Computed values

With vdW-DF2, we obtain for AgAuNi<sub>4</sub>Sn<sub>4</sub> in Pm (+2.4% uniaxial strain along [010]) a density of states within about 0.2 eV of the Fermi energy of 0.361 states/eV per atom.
Calculations on AuAgPdSn in P3m1 with GGA-PBE yield a density of states within about 0.2 eV of the Fermi energy of 0.429 states/eV per atom and an average electron speed at the Fermi level of 7.747 10⁵ m/s.
With r²SCAN, we obtain for Ta<sub>3</sub>Zr<sub>3</sub>Sb<sub>2</sub> in Pmm2 (on the lattice of Ta3Nb3Sb2) a density of states within about 0.2 eV of the Fermi energy of 1.063 states/eV per atom.
With LDA, we obtain for Zn<sub>3</sub>SiTe in Pmmm a density of states within about 0.2 eV of the Fermi energy of 0.303 states/eV per atom.
With GGA-PBEsol, we obtain for RbGaCuAs<sub>2</sub> in P-4m2 (remark: doubtful) a density of states within about 0.2 eV of the Fermi energy of 0.193 states/eV per atom.
With GGA-PBEsol, we obtain for Ba2MnCrO6 in P4/mmm (remark: not the ground state) a density of states within about 0.2 eV of the Fermi energy of 0.421 states/eV per atom, a spin polarisation near the Fermi level of 91.56 %, an arithmetic mean of the Voigt and Reuss shear moduli of 105.6 GPa, an E<sub>VRH</sub> of 263.6 GPa, a stiffness matrix element C11 of 277.4 GPa and a stiffness matrix element C12 of 124.2 GPa.
With LDA, we obtain for Ta2Nb2CN3 in I4/mmm (at 10 GPa) a density of states within about 0.2 eV of the Fermi energy of 0.438 states/eV per atom.
Calculations on La2Hg in P63/mmc (on the lattice of La2In) with r²SCAN yield a density of states within about 0.2 eV of the Fermi energy of 1.297 states/eV per atom.
With WC, we obtain for ZrHfGe<sub>2</sub>Si<sub>2</sub> in C2 (-2.25% uniaxial strain along [001]) a density of states within about 0.2 eV of the Fermi energy of 0.308 states/eV per atom.
Calculations on Mn<sub>3</sub>Fe<sub>3</sub>Sn<sub>2</sub> in P-6m2 (+3% biaxial strain in the (0001) plane) with GGA-PBE (remark: doubtful: the cell may not be fully relaxed) yield a density of states within about 0.2 eV of the Fermi energy of 0.994 states/eV per atom, a spin polarisation near the Fermi level of -21.13 %, a max. atomic spin moment m<sub>s</sub> of 2.618 μB, an energy difference ΔE with respect to the unstrained lattice of 21.59 meV/atom and a mean biaxial stress (tension positive) of 5.494 GPa.
Calculations on an ultrathin sheet of VSe<sub>2</sub> with PW91 (remark: doubtful) yield a density of states within about 0.2 eV of the Fermi energy of 0.470 states/eV per atom and a max. atomic spin moment m<sub>s</sub> of 0.778 μB.
With LDA, we obtain for Ta3WN4 in Imm2 (+2% biaxial strain in the (010) plane) a density of states within about 0.2 eV of the Fermi energy of 0.289 states/eV per atom.